First-principles data

NbCrSi$_{4}$ [C2/m] by r2SCAN meta-GGA -> niobium 4d occupation number per atom 4.7, normalized first moment of the occupied Nb 4d projected density of states about E$_{F}$ -2.66 eV, chromium 3d occupation number per atom 5.5, normalized first moment of the occupied Cr 3d projected density of states about E$_{F}$ -1.95 eV, silicon 3p occupation number per atom 2.7, normalized first moment of the occupied Si 3p projected density of states about E$_{F}$ -4.35 eV
C$_{7}$H$_{9}$BrClNO$_{4}$ [P-1] by r2SCAN+rVV10 -> C44 5.0 GPa, C55 12.4 GPa, C66 6.2 GPa, C14 1.2 GPa, C15 -2.6 GPa, C16 -0.4 GPa